Simulation summary

* ThCr2Si2-type Ru₂BaAs₂ (101), 3.9 Å thin film: LDA (remark: doubtful: it includes the strain energy of another functional's geometry) specific surface energy 1.52 J m⁻²
* RhRu₂ (001) (C2/c), 6.4 Å thin film: LDA specific surface energy 3.00 J m⁻²
* ordered W₀.₅Mo₀.₅ (100) (Cmmm), 7.9 Å thin film: PBEsol specific surface energy 4.04 J m⁻²
* ZrHfCN (112̄0) (R3m), 9.7 Å thin film: PBE (remark: doubtful: it includes the strain energy of another functional's geometry) specific surface energy 3.15 J m⁻²
* VTaO4 (I-4m2), (100) surface, 7.7 Å film: SevenNet-l3i5 (machine-learned potential) specific surface energy 0.76 J m⁻²
* Cr₂Nb₂CN (110) (P4mm), 8.6 Å thin film: optB88-vdW (remark: doubtful: it includes the strain energy of another functional's geometry) specific surface energy 2.17 J m⁻²
* chalcopyrite GaAgSe₂ (110) (I4̄2d), 6.3 Å thin film: PET-MAD-S 1.6 (machine-learned potential) specific surface energy 0.37 J m⁻²
* C40 NbSi₂ (0001) (P6₂22), 6.6 Å thin film: PBEsol specific surface energy 2.51 J m⁻²
* ordered Sn₀.₅Ge₀.₅O₂ (110) (I4₁md), 9.4 Å thin film: MACE-MPA-0+D3(BJ) (machine-learned potential) specific surface energy 1.26 J m⁻²
* Co₂C (100) (Pnnm), 8.6 Å thin film: PBEsol specific surface energy 2.73 J m⁻²
* CdHgSSe (R3m), (11-20) surface, 8.5 Å film: revPBE+D3(BJ) specific surface energy 0.46 J m⁻²
* ordered Ga₀.₅Al₀.₅As (112̄0) (P3m1), 10.1 Å thin film: MACE-MPA-0+D3(BJ) (machine-learned potential) specific surface energy 0.81 J m⁻²
* MgCdZn2Te4 (Cm), (010) surface, 11.2 Å film: SevenNet-l3i5 (machine-learned potential) specific surface energy 0.22 J m⁻²
* CoPd (Pmmn), (100) surface, 6.6 Å film: r2SCAN (remark: doubtful: it includes the strain energy of another functional's geometry) specific surface energy 1.79 J m⁻²
* Zr₃CN₂ (010) (Immm), 9.3 Å thin film: PBEsol (remark: doubtful: it includes the strain energy of another functional's geometry) specific surface energy 1.64 J m⁻²
* L10 FeNi (110) (P4/mmm), 8.7 Å thin film: PBE (remark: doubtful: it includes the strain energy of another functional's geometry) specific surface energy 2.36 J m⁻²
* Ti₂SiTe₆ (010) (C2/m), 7.3 Å thin film: PBE specific surface energy 0.30 J m⁻²
* TaNb2C3 (P-3m1), (10-10) surface, 11.0 Å film: PET-MAD-S 1.6 (machine-learned potential) specific surface energy 3.48 J m⁻²
* AlGa₂AsSb₂ (112̄0) (P3m1), 6.4 Å thin film: PBEsol specific surface energy 0.61 J m⁻²
* hexagonal La₂O₃ (0001) (P3̄m1), 6.2 Å thin film: r2SCAN+D3(BJ)-ATM specific surface energy 0.93 J m⁻²
* ordered Sc₀.₈Ga₀.₂N (110) (C2/m), 5.9 Å thin film: PBE (remark: doubtful: it includes the strain energy of another functional's geometry) specific surface energy 2.48 J m⁻²
* SnMnGe (100) (P4/nmm), 4.3 Å thin film: PBE (remark: not the ground state) specific surface energy 0.73 J m⁻²
* AlScY₂N₄ (112̄0) (R3m), 6.5 Å thin film: PET-OMAD-S (machine-learned potential) specific surface energy 1.95 J m⁻²
* In (001) (I4/mmm), 18.3 Å thin film: optB88-vdW specific surface energy 0.53 J m⁻² [experiment: In (I4/mmm): mean surface energy = 0.63 J/m² (generally measured just below the melting point)]